Calculated properties

Q: What does HSE give for LuYN2 in P-3m1?
A: The calculated bandgap energy is 1.00 eV.